DFT results

Q: What does PBEsol ΔSCF on r2SCAN+rVV10 geometries give for a surface Mo atom (bonded to O and 10 Mo, and to Cl of the adsorbate; 1.1 Å below the adsorbate-free surface's top heavy atom; one of 4 alike) beside reacted MoOCl4 (split into Cl3MoO (on Mo and O) and Cl (on Mo)) on Mo(110) with half a monolayer of O adsorbed at three-fold hollows in a (2×1) pattern (coverage 0.89 per nm²) (remark: its lab check passed, but had no case like this; other products may be lower)?
A: The core-level Mo 3d5/2 binding energy (from the Fermi level, calibrated to one measured line) is 228.01 eV and the core-level Mo 3d5/2 binding-energy shift (relative to the substrate's own line) is 0.12 eV.